| compound | case | method | remark | result |
|---|---|---|---|---|
| added Au atom in a-Hf₄₁Si₁₁N₄₈ | relaxed from the largest voids, mean over sites | r²SCAN | this method missed its lab check; a learned potential made the glass; single hops understate the barrier to diffusion | lowest hopping barrier (single jump) 1.54 eV; E_sol at the saddle point of the easiest hop, referenced to bulk Au 1.52 eV |
| added Nb atom in a-Mo₂C | relaxed from the largest voids, mean over sites | PBEsol on r2SCAN geometries | the same calculation in r2SCAN missed its lab check; a learned potential made the glass; single hops understate the barrier to diffusion | lowest hopping barrier (single jump) 2.66 eV; E_sol at the saddle point of the easiest hop, referenced to bulk Nb 3.09 eV |
| added Sn atom in a-W₅₀Si₂₀N₃₀ | relaxed from the largest voids, mean over sites | r²SCAN | this method missed its lab check; a learned potential made the glass; other atoms move most in some hops; single hops understate the barrier to diffusion | lowest hopping barrier (single jump) 2.12 eV; E_sol at the saddle point of the easiest hop, referenced to bulk Sn 3.94 eV |
| added Sb atom in a-Ta₅₀N₃₂O₁₈ | relaxed from the largest voids, mean over sites | r²SCAN | this method missed its lab check; a learned potential made the glass; the glass settled further at some sites; single hops understate the barrier to diffusion | lowest hopping barrier (single jump) 2.24 eV; E_sol at the saddle point of the easiest hop, referenced to bulk Sb 3.37 eV |
| added K atom in a-TiB₂ | relaxed from the largest voids, mean over sites | RPBE on r2SCAN geometries | the same calculation in r2SCAN missed its lab check; a learned potential made the glass; single hops understate the barrier to diffusion | lowest hopping barrier (single jump) 3.60 eV; E_sol at the saddle point of the easiest hop, referenced to bulk K 7.96 eV |
| added Y atom in a-Ta₅₀N₃₂O₁₈ | relaxed from the largest voids, mean over sites | PBEsol on r2SCAN geometries | the same calculation in r2SCAN missed its lab check; a learned potential made the glass; other atoms move most in some hops; single hops understate the barrier to diffusion | lowest hopping barrier (single jump) 1.86 eV; E_sol at the saddle point of the easiest hop, referenced to bulk Y -0.65 eV |
| amorphous Ru₇₀Ta₃₀ with one added V atom | relaxed from the largest voids, mean over sites | RPBE on r2SCAN geometries | the same calculation in r2SCAN missed its lab check; a learned potential made the glass; some hops end in hardly any well; single hops understate the barrier to diffusion | lowest hopping barrier (single jump) 1.49 eV |
| added Ga atom in a-Ni₅₀Zr₅₀ | relaxed from the largest voids, mean over sites | r²SCAN | this method missed its lab check; a learned potential made the glass; single hops understate the barrier to diffusion | lowest hopping barrier (single jump) 0.74 eV |
| an extra Zr atom in amorphous Ti35Al15N50 | relaxed from the largest voids, mean over sites | RPBE on r2SCAN geometries | the same calculation in r2SCAN missed its lab check; a learned potential made the glass; the glass settled further at some sites; single hops understate the barrier to diffusion | lowest hopping barrier (single jump) 1.90 eV |
| an extra Li atom in amorphous Cu50Zr50 | relaxed from the largest voids, mean over sites | PBEsol on r2SCAN geometries | the same calculation in r2SCAN missed its lab check; a learned potential made the glass; single hops understate the barrier to diffusion | lowest hopping barrier (single jump) 0.66 eV |
| added Pt atom in a-Hf₄₁Si₁₁N₄₈ | relaxed from the largest voids, mean over sites | RPBE on r2SCAN geometries | the same calculation in r2SCAN missed its lab check; a learned potential made the glass; single hops understate the barrier to diffusion | lowest hopping barrier (single jump) 1.26 eV; E_sol at the saddle point of the easiest hop, referenced to bulk Pt 0.50 eV |
| added B atom in a-Ni₅₀Ta₅₀ | relaxed from the largest voids, mean over sites | r²SCAN | this method missed its lab check; a learned potential made the glass; single hops understate the barrier to diffusion | lowest hopping barrier (single jump) 1.09 eV |
| added Au atom in a-WN | relaxed from the largest voids, mean over sites | PBEsol on r2SCAN geometries | the same calculation in r2SCAN missed its lab check; a learned potential made the glass; some hops end in hardly any well; single hops understate the barrier to diffusion | lowest hopping barrier (single jump) 1.82 eV |
| added Hf atom in a-W₃₉Si₂₃N₃₈ | relaxed from the largest voids, mean over sites | PBEsol on r2SCAN geometries | the same calculation in r2SCAN missed its lab check; a learned potential made the glass; the glass settled further at some sites; other atoms move most in some hops; some hops don't start from their lowest state; single hops understate the barrier to diffusion | lowest hopping barrier (single jump) 2.01 eV |
| added Li atom in a-Ta₄₀W₃₅Si₂₅ | relaxed from the largest voids, mean over sites | PBEsol on r2SCAN geometries | the same calculation in r2SCAN missed its lab check; a learned potential made the glass; other atoms move most in some hops; the glass settled further at some sites; single hops understate the barrier to diffusion | lowest hopping barrier (single jump) 1.12 eV; E_sol at the saddle point of the easiest hop, referenced to bulk Li 1.91 eV |
| amorphous TaB₂ with one added V atom | relaxed from the largest voids, mean over sites | PBEsol on r2SCAN geometries | the same calculation in r2SCAN missed its lab check; a learned potential made the glass; single hops understate the barrier to diffusion | lowest hopping barrier (single jump) 3.22 eV; E_sol at the saddle point of the easiest hop, referenced to bulk V 2.26 eV |
| added Y atom in a-WSi₂ | relaxed from the largest voids, mean over sites | RPBE on r2SCAN geometries | the same calculation in r2SCAN missed its lab check; a learned potential made the glass; other atoms move most in some hops; single hops understate the barrier to diffusion | lowest hopping barrier (single jump) 1.56 eV; E_sol at the saddle point of the easiest hop, referenced to bulk Y 0.50 eV |
| added Hf atom in a-Ni₅₀Zr₅₀ | relaxed from the largest voids, mean over sites | PBEsol on r2SCAN geometries | the same calculation in r2SCAN missed its lab check; a learned potential made the glass; other atoms move most in some hops; single hops understate the barrier to diffusion | lowest hopping barrier (single jump) 1.17 eV |
| added Mg atom in a-Ru₄₆W₂₈N₂₆ | relaxed from the largest voids, mean over sites | r²SCAN | this method missed its lab check; a learned potential made the glass; the glass settled further at some sites; single hops understate the barrier to diffusion | lowest hopping barrier (single jump) 1.30 eV; E_sol at the saddle point of the easiest hop, referenced to bulk Mg 0.68 eV |
| an extra Be atom in amorphous Ru80P20 | relaxed from the largest voids, mean over sites | r²SCAN | this method missed its lab check; a learned potential made the glass; single hops understate the barrier to diffusion | lowest hopping barrier (single jump) 1.13 eV |
| an extra Zr atom in amorphous Cu50Ta50 | relaxed from the largest voids, mean over sites | PBEsol on r2SCAN geometries | the same calculation in r2SCAN missed its lab check; a learned potential made the glass; other atoms move most in some hops; single hops understate the barrier to diffusion | lowest hopping barrier (single jump) 1.46 eV |
| added Au atom in a-W₃₉Si₂₃N₃₈ | relaxed from the largest voids, mean over sites | RPBE on r2SCAN geometries | the same calculation in r2SCAN missed its lab check; a learned potential made the glass; the glass settled further at some sites; single hops understate the barrier to diffusion | lowest hopping barrier (single jump) 2.06 eV; E_sol at the saddle point of the easiest hop, referenced to bulk Au 2.83 eV |
| an extra Ge atom in amorphous Ir45Ta55 | relaxed from the largest voids, mean over sites | PBEsol on r2SCAN geometries | the same calculation in r2SCAN missed its lab check; a learned potential made the glass; some hops end in hardly any well; single hops understate the barrier to diffusion | lowest hopping barrier (single jump) 1.13 eV |
| added Au atom in a-Ru₇₀Ta₃₀ | relaxed from the largest voids, mean over sites | RPBE on r2SCAN geometries | the same calculation in r2SCAN missed its lab check; a learned potential made the glass; single hops understate the barrier to diffusion | lowest hopping barrier (single jump) 1.83 eV |